formula & space group & case & method & remark & result \\
\hline
Ga2PBi & I-42d & (110) surface, 4.2 Å film & HSE & - & CBM depth below vacuum 3.4 eV \\
Mo2S3Te & Pmc21 & sheet, 1 layer & rVV10 & doubtful & ionization energy 6.1 eV \\